DFT results

compound; functional; minimum distance across the interface d_min [Å]
P6/mmm LaGa2(10-12) on F-43m SiC(100); r2SCAN+rVV10; 2.02